capture of a free electron by vapor-phase TiCl(NH2)2 with dissociation to TiCl(NH2)⁻ + NH2 by CCSD(T)//ωB97X-D3(BJ) (remark: not checked against measurements; spin-contaminated) → thermochemical reaction threshold ΔE(0 K) 3.26 eV
the gas-phase dissociative electron attachment e⁻ + Ru(CO)(NH3) → Ru(NH3)⁻ (as loosely held pieces) + CO by ωB97M-V//ωB97X-D3(BJ) (remark: not checked against measurements) → thermochemical reaction threshold ΔE(0 K) 1.91 eV
periodic bulk crystal of LaCl3 (P63/m), etch reaction LaCl3(s) + NH3(g) → LaCl3(NH3)(g) by rev-vdW-DF2//r2SCAN+rVV10 (remark: only r2SCAN+rVV10 has a lab check's verdict) → overall reaction energy per removed atom 1.99 eV
solid Ti(C8H13O3)2(OiPr)2 (C8H13O3 has SMILES CC([O-])=CC(=O)OC(C)(C)C), molecular crystal, space group C2/c, 2 formula units per primitive cell, hypothetical packing copied from the Zr analogue, an ordered model of a disordered crystal by PBE0-D4//rev-vdW-DF2 (remark: the same calculation in rev-vdW-DF2 missed its lab check on differences between like compounds) → electronic sublimation energy (no vibrational corrections) 108.9 kJ/mol, subl. enthalpy (298 K, ΔE_static − 2RT approximation) 104.0 kJ/mol, DFT-D4 dispersion term in the electronic sublimation energy 139.4 kJ/mol
amorphous SiO2 surface with OH at an areal density of 4.1 nm⁻², C atom (in C12H34N4Zr; bonded to 2 H, N and C; one of 4 alike) of reacted Zr(NEtMe)4 (turned into C12H34N4Zr (with H2 from the slab, on O)), coverage 0.69 per nm² by HSE06 ΔSCF on r2SCAN+rVV10 geometries (remark: not checked against measurements; one small patch, and a learned potential made the glass; the surface is metastable, as it has a lower form; other products may be lower) → core-level C 1s binding-energy shift (relative to C bonded to 2 H, N and C in gaseous Zr(NEtMe)4) 0.69 eV
rutile TiO2 with 1 In for Ti and 1 Cl for O in 8 formula units, lowest arrangement found, stress-free, space group Cm, the ideal rutile cell's axes a ≤ b by r2SCAN+rVV10 (remark: not checked against measurements; undoped rutile TiO2 comes out much too soft; includes local shifts around the defects) → mean Ti polar displacement ⟨u_a⟩ 0.085 angstrom, polar displacement parallel to b averaged over titanium sites 0.078 angstrom, site-averaged Ti polar displacement δ_c 0.000 angstrom
In-Ga-Zn oxide (amorphous, 2:1:2 metal atomic ratio), O atom (neighbours Ga at 1.81 Å (which has 3 O), Zn at 1.97 Å (4 O), In at 2.10 Å (6 O); 3.04 Å from the defect) at an O vacancy (charge +1; the missing O was bonded to 1 In, 1 Ga and 1 Zn; nearest metals Ga at 1.8 Å, Zn at 1.9 Å, In at 2.4 Å, Zn at 3.3 Å and Zn at 3.4 Å) by HSE06 on r2SCAN geometries (remark: not checked against measurements; a learned potential made the glass; this form is never the stable one in HSE06) → oxygen-17 isotropic hyperfine coupling (HFC) -36.2 MHz, oxygen-17 principal hyperfine parameter A of smallest magnitude -26.2 MHz, principal ¹⁷O HFCC (middle in magnitude) -26.9 MHz, largest-magnitude principal value of the ¹⁷O hyperfine tensor -55.6 MHz
gaseous FeCl2(CO)2, name: dicarbonyldichloroiron by binary-encounter-Bethe (BEB) theory on Hartree-Fock orbitals with an ωB97M-V threshold (remark: not checked against measurements; Hartree-Fock's electronic state may differ from DFT's) → σ_ion (total, electron impact, 70 eV) 14.0 Å², σ_ion (total, electron impact, 100 eV) 13.9 Å², σ_ion (total, electron impact, 200 eV) 11.6 Å², σ_ion (total, electron impact, 500 eV) 7.16 Å², σ_ion (total, electron impact, 1000 eV) 4.45 Å²
gas-phase reaction SiH3(OSiMe3) → SiH2 + SiMe3(OH) by transition-state theory on CCSD(T)//PBE0-D3(BJ) (remark: not checked against measurements) → log10 k∞ (s⁻¹) at 200 °C -24.3, log10 k∞ (s⁻¹) at 300 °C -17.6, log10 k∞ (s⁻¹) at 400 °C -12.9
a-InGaZnO4 obtained at a quenching rate of 270 K ps⁻¹, O atom (bonded to 3 In; 3.35 Å from the defect) at an O vacancy (charge +2; the missing O was bonded to 1 In and 2 Zn; nearest metals Zn at 2.6 Å, Zn at 2.7 Å, In at 3.1 Å, Zn at 3.5 Å and Ga at 3.6 Å) by r2SCAN (remark: not checked against measurements; a learned potential made the glass; includes a lasting rearrangement of the glass; without the cell's charged background, about 0.2 eV higher per unit of positive charge; with the core hole its sign may differ) → O 1s binding energy shift without final-state effects, relative to the O average in the defect-free film 0.15 eV, ΔE_B(O 1s, initial state) with respect to the same site in the defect-free cell 0.39 eV
gas-phase reaction Si(iPr)Cl3 → SiHCl3 + propene by transition-state theory on PBE0-D3(BJ) (remark: not checked against measurements) → log10 k∞ (s⁻¹) at 200 °C -23.8, log10 k∞ (s⁻¹) at 300 °C -17.4, log10 k∞ (s⁻¹) at 400 °C -12.9
homogeneous gas reaction in which PtCl2(CO) oxidatively adds CH3CH2I to afford Pt(C2H5)Cl2I(CO) by CCSD(T)//ωB97X-D3(BJ) (remark: the same calculation in ωB97M-V missed its lab check on activation energies; backside and radical paths weren't searched; its basis overbinds saddles with such heavy atoms, so the barrier is probably too low) → activation enthalpy at 298 K relative to the separated reactants on the singlet surface -5.2 kJ/mol
BN (F-43m), B on N's site, in its lowest form at each charge by HSE06 (remark: not checked against measurements) → ε(-1/-2) − E_VBM at ΔV/V = -1.5% (hydrostatic) 3.902 eV, ε(-1/-2) − E_VBM at ΔV/V = +1.5% (hydrostatic) 3.840 eV, defect level (-1/-2) above E_v with -2% biaxial strain in the (001) plane, in the energetically preferred orientation 3.944 eV, defect level (-1/-2) above E_v with +2% biaxial strain in the (001) plane, in the energetically preferred orientation 3.733 eV, ε(-1/-2) − E_VBM for the lowest-energy orientation under [110] uniaxial stress at +1% strain 3.831 eV
NiYC2 (Amm2), r2SCAN structure, axes a < b < c by LAK + Boltzmann transport with a constant mean free path (remark: the same calculation in r2SCAN missed its lab check; the lattice has imaginary phonons at 295 K in one or more functionals; so anisotropic that a polycrystal's value can lie far from the mean) → apparent charge-carrier density from the modulus of the mean Hall constant at 295 K 1.24 ×10²² cm⁻³, Hall-effect mobility at 295 K per nm of carrier mean free path 2.38 cm² V⁻¹ s⁻¹
diamond cubic Si (Fd-3m), Sn on Si's site next to interstitial N, charge 0, spin 1/2, about Cs symmetry, nucleus: Si with 3 Si at 2.34 to 2.37 Å and 1 Sn at 2.64 Å, 5.77 Å from the atom with the most spin by r2SCAN on HSE06 geometries (remark: sensitive to the k-mesh) → spin density integrated over the atom's Voronoi cell 0.083 electrons
dissociation of adsorbed CHCHCHCCH into adsorbed CHCHCH and CHC on the Si-terminated NiSi2(111) surface by harmonic transition-state theory on r2SCAN+rVV10//rev-vdW-DF2 (remark: the same calculation in rev-vdW-DF2 missed its lab check on barriers) → log₁₀ of the forward rate constant k_f (s⁻¹) at 200 °C 0.2, log₁₀ of the forward rate constant k_f (s⁻¹) at 300 °C 2.5, log₁₀ of the forward rate constant k_f (s⁻¹) at 400 °C 4.2, 300 °C reverse rate constant per site at unit coverages, log10(k/s⁻¹) 7.9
In-Ga-Zn oxide (amorphous, 1:3:6 metal atomic ratio), Ga atom (with a share of the trapped electrons; neighbours O at 1.80, 1.81 and 1.83 Å; nearest metal Zn at 3.08 Å; 2.48 Å from the defect) at an O vacancy (charge 0; the missing O was bonded to 1 Ga and 3 Zn; nearest metals Zn at 1.4 Å, Zn at 1.6 Å, Zn at 2.0 Å, Ga at 2.5 Å and Zn at 2.9 Å) by LAK ΔSCF on r2SCAN geometries (remark: not checked against measurements; a learned potential made the glass) → Ga 2p core-level binding energy shift relative to the Ga average in the defect-free film 0.71 eV
gas-phase reaction SiMe3 → SiMe2 + Me by a collision-limit estimate on CCSD(T)//PBE0-D3(BJ) (remark: not checked against measurements) → upper limit of log10 k∞ (k∞ in s⁻¹) at 200 °C -10.3, upper limit of log10 k∞ (k∞ in s⁻¹) at 300 °C -5.3, upper limit of log10 k∞ (k∞ in s⁻¹) at 400 °C -1.9
the first transition state in the aqueous cleavage of the Si-O bond of Si(NHSiH3)(OSiH3)(OH)-OSiH3 (a cluster model of silicon oxynitride) by OH⁻, 3 further explicit waters, etchant at 1 mol/L, associative path; at this point: Si-O forms and H transfer by ωB97M-V/SMD//B3LYP-D4 → Wiberg bond order (WBO) of the silicon–oxygen bond to the leaving group 0.65, intrinsic atomic orbital partial charge on the central silicon atom 1.85 e, leaving O atom charge (IAO) -1.02 e, Wiberg bond index of the forming Si–O bond 0.15
Pca2₁ HfO2 with Ca on 6.25% and Mo on 6.25% of the cation sites, stress-free, one quasi-random Hf28Ca2Mo2O64 cell by HSE06 → mean static k value at fixed strain 24.2, ε_11^S (static, a = long axis) 19.7, constant-strain static dielectric constant, b-axis component 26.3, ε_cc(0) at fixed strain, c being the polar axis 26.7
breaking of the Ge-Si bond in a cluster model of SiGe, GeH(SiH3)(OH)-SiH3, on reaction with HF2⁻ in the aqueous phase, 3 further explicit waters, etchant at 1 mol/L, an alternative to the lowest path found, direct path with no adduct by ωB97M-V/SMD//B3LYP-D4 (remark: this method missed its lab check; ωB97M-V's barriers for Ge and SiGe are far above those from measured etch rates) → activation free energy at 25 °C (largest rise from the reactants or any earlier minimum) 144.5 kJ/mol
gas-phase reaction Ru(EtCp)(dmpd) + NH3 → Ru(dmpd)(NH2) + EtCpH, dmpd: 2,4-dimethylpentadienyl by PBE0-D3(BJ) → imaginary frequency of the transition state (absolute value) 1005 cm⁻¹, d_TS(N-H), breaking bond 1.444 angstrom, d_TS(Ru-C), breaking bond 2.969 angstrom, C-H distance of the forming bond at the TS 1.267 angstrom, Ru-N distance of the forming bond at the TS 2.055 angstrom
gas-phase dissociative electron attachment e⁻ + ZrCl2(OtBu) → ZrCl2 + OtBu⁻ by ωB97M-V//ωB97X-D3(BJ) (remark: not checked against measurements) → thermochemical reaction threshold ΔE(0 K) 3.62 eV
rock-salt ScS by RPBE + Boltzmann transport with electron-phonon scattering (remark: the same calculation in r2SCAN missed its lab check; the phonons aren't converged) → phonon-limited electrical resistivity at 295 K 48.9 μΩ·cm, EMFP at 295 K (ρλ product / phonon-limited resistivity) 1.80 nm